DFT results

Within r²SCAN, orthorhombic La2RhN3 (No. 71) is found to have a closest Rh–N contact distance of 1.89 Å and a closest La–N contact distance of 2.43 Å.
orthorhombic C5H4O3N2 (No. 36) was studied in r2SCAN+rVV10, where its closest H–N contact distance equals 1.03 Å, its closest C–H contact distance equals 1.09 Å, its closest C–O contact distance equals 1.22 Å and its shortest C–C distance equals 1.38 Å.
monoclinic CaLa8Co4 (No. 12) was studied in r²SCAN, where its closest La–Co contact distance equals 2.65 Å and its shortest Ca–Ca distance equals 4.05 Å.
Within r²SCAN, tetragonal NaCa2AcO4 (No. 139) is found to have a closest Ac–O contact distance of 2.47 Å, a closest Ca–O contact distance of 2.47 Å and a closest Na–O contact distance of 2.47 Å.
GdRhIn2 (Cmcm) was studied in r²SCAN, where its closest Rh–In contact distance equals 2.76 Å and its closest Gd–Rh contact distance equals 2.85 Å.
Within r²SCAN, orthorhombic Fr2ZnPb (No. 63) is found to have a closest Zn–Pb contact distance of 2.66 Å and a closest Fr–Zn contact distance of 3.93 Å.
K2Ag2ThS4 (C2/m) was studied in r2SCAN+rVV10, where its closest Ag–S contact distance equals 2.54 Å, its closest Th–S contact distance equals 2.80 Å and its closest K–S contact distance equals 3.24 Å.
triclinic C14H22N2NiO4S4 (No. 2) was studied in r2SCAN+rVV10, where its closest N–H contact distance equals 1.03 Å, its closest H–C contact distance equals 1.09 Å, its closest C–O contact distance equals 1.23 Å, its closest C–S contact distance equals 1.72 Å and its closest Ni–S contact distance equals 2.16 Å.
Within r²SCAN, cubic TaFe4Al (No. 216) is found to have a shortest Fe–Fe distance of 2.38 Å, a closest Fe–Al contact distance of 2.80 Å and a closest Ta–Fe contact distance of 2.80 Å.
cubic Ba2NiSbO6 (No. 225) was studied in r2SCAN+U, where its closest Sb–O contact distance equals 1.99 Å, its closest Ni–O contact distance equals 2.06 Å and its closest Ba–O contact distance equals 2.86 Å.
orthorhombic La3Pd4Ga4 (No. 71) was studied in r²SCAN, where its closest Pd–Ga contact distance equals 2.50 Å, its shortest Ga–Ga distance equals 2.56 Å and its closest La–Ga contact distance equals 3.26 Å.
Nb4AuAlC2 (P-6m2) was studied in r²SCAN, where its closest Nb–C contact distance equals 2.17 Å, its closest Nb–Al contact distance equals 2.88 Å and its closest Nb–Au contact distance equals 2.89 Å.
Within r2SCAN+rVV10, trigonal KTlCdCl6 (No. 149) is found to have a closest Tl–Cl contact distance of 2.61 Å, a closest Cd–Cl contact distance of 2.63 Å and a closest K–Cl contact distance of 3.08 Å.
Within r²SCAN, cubic V6NiGe (No. 200) is found to have a shortest V–V distance of 2.29 Å, a closest V–Ni contact distance of 2.61 Å and a closest V–Ge contact distance of 2.63 Å.
monoclinic Tl2AgPaTe4 (No. 10) was studied in r2SCAN+rVV10, where its closest Pa–Te contact distance equals 2.94 Å, its closest Ag–Te contact distance equals 3.02 Å and its closest Tl–Te contact distance equals 3.36 Å.
orthorhombic BaAg2SiTe2Se2 (No. 42) was studied in r2SCAN+rVV10, where its closest Si–Se contact distance equals 2.27 Å, its closest Si–Te contact distance equals 2.51 Å, its closest Ag–Te contact distance equals 2.77 Å and its closest Ba–Se contact distance equals 3.43 Å.
Within r²SCAN, VW2B4 (Immm) is found to have a shortest B–B distance of 1.72 Å, a closest W–B contact distance of 2.29 Å and a closest V–B contact distance of 2.34 Å.
Within r²SCAN, Hf5In2 (C2/m) is found to have a closest Hf–In contact distance of 3.07 Å and a shortest Hf–Hf distance of 3.08 Å.
triclinic KLi3TiO4 (No. 2) was studied in r²SCAN, where its closest Ti–O contact distance equals 1.82 Å, its closest Li–O contact distance equals 1.92 Å and its closest K–O contact distance equals 2.72 Å.
monoclinic AgSn (No. 11) was studied in r²SCAN, where its shortest Ag–Ag distance equals 2.90 Å and its closest Ag–Sn contact distance equals 2.93 Å.
La6SbP2Te3 (C2/m) was studied in r2SCAN+rVV10, where its closest La–P contact distance equals 2.98 Å, its closest La–Sb contact distance equals 3.16 Å and its closest La–Te contact distance equals 3.20 Å.
Within r²SCAN, monoclinic Ce4Co2Sn5 (No. 12) is found to have a closest Co–Sn contact distance of 2.61 Å, a closest Ce–Co contact distance of 3.14 Å and a closest Ce–Sn contact distance of 3.23 Å.
Within r²SCAN, tetragonal Sc2Cu2Sn (No. 127) is found to have a shortest Cu–Cu distance of 2.48 Å, a closest Sc–Cu contact distance of 2.73 Å and a closest Cu–Sn contact distance of 2.82 Å.
Ba3Ru2Sn7 (Cmmm) was studied in r²SCAN, where its closest Ru–Sn contact distance equals 2.62 Å, its closest Ba–Ru contact distance equals 3.48 Å and its closest Ba–Sn contact distance equals 3.50 Å.